First-principles data

crystal; system; method; triply degenerate eigenvalue of the elastic dipole tensor (q = +3, EF = Ev, > 0 for dilatation of the crystal) [eV]
c-Si; interstitial scandium, minimum-energy configuration at every charge state; DD-r²SCAN; 11.1